Calculations on rutile titanium dioxide (-1.5% biaxial strain in the (001) plane) with LDA yield a calculated band gap of 1.7 eV. Measurements on unstrained TiO2 (rutile, P42/mnm) find a band gap of 3.0 eV (bulk).
Calculations on rhombohedral BaPb$_{3}$ in #166 (+1.5% shear strain between [0001] and [11-20]) with LDA yield a density of states within about 0.4 eV of the Fermi level of 0.512 states/eV per atom.
Calculations on rhombohedral Ga$_{3}$AlO$_{6}$ in #146 (+3% biaxial strain in the (0001) plane, other dimensions held) with PBE yield an electron effective mass of 0.22 electron masses.
Calculations on tetragonal zirconium silicate in #119 with PBEsol yield a mean electronic relative permittivity of 4.152. In the lab, ZrSiO4 (phase not stated) shows an electronic permittivity of 3.8 (refractive index squared).
With PBE, we obtain for rhombohedral In$_{3}$AlP$_{2}$As$_{2}$ in #160 (+1.5% uniaxial strain along [1-100]) (remark: doubtful: the gap is so narrow that the bands may be inverted) an electron effective mass of 0.03 electron masses.
Calculations on hexagonal WSiC$_{2}$ in #186 (+1.5% biaxial strain in the (0001) plane) with PBE yield a lattice constant a of 3.152 Å, a lattice constant c of 11.19 Å, a density of 8.140 g/cm³, a mean distance to the nearest neighbour of 1.956 Å, a shortest distance from W to its first shell of neighbours of 2.051 Å and a longest distance from W to its first shell of neighbours of 2.122 Å.
Calculations on half-Heusler ZrCoSb in F-43m with PBE yield an electron effective mass of 1.75 electron masses.
With r2SCAN, we obtain for B1 lead sulfide a formation energy of -0.7 eV per atom. Experiment gives it a formation enthalpy of -100.4 kJ/mol (298 K).
With PBEsol, we obtain for Ti3AlC in Pm-3m a lowest optical phonon at the zone centre (negative if imaginary) of 227.1 cm⁻¹.
With PET-OMAD-S (machine-learned potential), we obtain for HfNb2Si6 in C222 a shear modulus (Hill average) of 110.0 GPa, a Young's modulus (Hill average) of 266.2 GPa, a Poisson's ratio (Hill average) of 0.210, a longitudinal speed of sound in a polycrystal of 6.726 km/s, a transverse speed of sound in a polycrystal of 4.074 km/s and an elastic Debye temperature of 545.6 K.
Calculations on rhombohedral RbLiTa$_{2}$O$_{6}$ in #155 with PBE (remark: doubtful: it includes the strain energy of another functional's geometry) yield a formation energy of -2.5 eV per atom.
With PBE, we obtain for hexagonal Na$_{4}$NI in #187 (remark: without LO-TO splitting) a highest zone-center phonon of 285 cm⁻¹.
With rev-vdW-DF2, we obtain for NbReS2Te2 in Pmn21 (+1.2% biaxial strain in the (001) plane) a calculated band gap of 0.0 eV.
With MACE-MPA-0 (machine-learned potential), we obtain for monoclinic Ti$_{6}$CN$_{5}$ in #10 (+1.5% uniaxial strain along [010]) a volume of 10 Å³ per atom.
Calculations on tetragonal Th$_{3}$Pb$_{2}$ in #127 with SevenNet-l3i5 (machine-learned potential) yield a lowest optical phonon at the zone centre (negative if imaginary) of 32.10 cm⁻¹.
With PBE+U, we obtain for tetragonal Pd$_{2}$MnO$_{4}$ in #141 a volume of 12 Å³ per atom.
With MACE-MPA-0 (machine-learned potential), we obtain for trigonal TaMo$_{7}$N$_{8}$ in #156 a lowest optical phonon at the zone centre (negative if imaginary) of 47.69 cm⁻¹.
Calculations on orthorhombic In$_{6}$P$_{5}$As in #21 (+2.4% biaxial strain in the (001) plane) with PBEsol yield an energy relative to the unstrained cell of 7.558 meV/atom and a mean in-plane stress, positive in tension of 1.915 GPa.
Calculations on TiVCo2Si2 in Pmn21 (+0.75% biaxial strain in the (001) plane) with LDA yield a density of states within about 0.4 eV of the Fermi level of 0.831 states/eV per atom.
With PBE0, we obtain for TlSe-type InTlTe$_{2}$ a calculated band gap of 1.2 eV. As measured, it has a band gap of 0.86 eV (indirect).
Calculations on monoclinic cobalt aluminide in #12 with PBE yield a magnetic moment of 0.2 μB per atom.
With SevenNet-l3i5 (machine-learned potential), we obtain for Mn2OS in P21/m (-2.4% biaxial strain in the (100) plane) (remark: doubtful: it relaxed to a cell whose proportions differ from the given one's by over 8%) a volume of 15 Å³ per atom.
With LDA, we obtain for monoclinic InAlGaN$_{3}$ in #8 an electron effective mass of 0.18 electron masses.
With WC, we obtain for trigonal MgHgSe$_{2}$ in #156 a formation energy of -0.8 eV per atom.
With PET-OMAD-S+D3(BJ) (machine-learned potential), we obtain for tetragonal GaAlSb$_{2}$ in #115 a shear modulus (Hill average) of 27.89 GPa, a Young's modulus (Hill average) of 71.52 GPa, an elastic constant C11 of 98.17 GPa, an elastic constant C12 of 23.30 GPa, an elastic constant C13 of 42.70 GPa and an elastic constant C33 of 78.76 GPa.
With PET-MAD-S 1.6 (machine-learned potential), we obtain for TaNbN2 in P3m1 (-2% uniaxial strain along [11-20]) a volume of 11 Å³ per atom.
With LDA, we obtain for rhombohedral SnGe$_{5}$Si$_{2}$ in #160 (+0.75% biaxial strain in the (0001) plane) a density of states within about 0.2 eV of the Fermi level of 0.031 states/eV per atom, an energy relative to the unstrained cell of 1.239 meV/atom and a mean in-plane stress, positive in tension of 1.222 GPa.
Calculations on monoclinic Hf$_{2}$ZrWC$_{4}$ in #12 (-1.5% biaxial strain in the (100) plane, other dimensions held) with r2SCAN yield a density of states within about 0.2 eV of the Fermi level of 0.272 states/eV per atom, an energy relative to the unstrained cell of 11.89 meV/atom and a mean in-plane stress, positive in tension of -10.90 GPa.
With RPBE, we obtain for K4SnS4 in P-43m (+0.75% biaxial strain in the (001) plane) (remark: doubtful) a hole mass (harmonic mean over directions) of 6.129 m_e.
With PBEsol, we obtain for monoclinic Ti$_{2}$AgAl$_{5}$ in #3 a volume of 16 Å³ per atom.
Calculations on SrSn2As2 in R-3m (+1.6% biaxial strain in the (0001) plane, other dimensions held) with MACE-MPA-0 (machine-learned potential) (remark: without LO-TO splitting) yield a highest zone-center phonon of 171 cm⁻¹.
With PBEsol, we obtain for trigonal NbSi$_{3}$C$_{4}$ in #156 a density of 4.147 g/cm³, a mean distance to the nearest neighbour of 1.915 Å, a lattice constant a of 3.139 Å, a lattice constant c of 10.57 Å and a mean distance from the Nb site to its 4 nearest neighbours of 2.067 Å.